Compound, Case, Method, Bader charge of one Te atom 5.0 Å from the defect center [e], 2-atom average of the Cd net atomic charge (Bader) at 6.1 Å from the defect center [e], 2-atom average of the Cd net atomic charge (Bader) at 6.2 Å from the defect center [e], Bader charge of one Cd atom 7.0 Å from the defect center [e]
sphalerite-type CdTe, "Na_Cd-In_Cd, charge 0", r²SCAN, -0.73, 0.61, 0.60, 0.61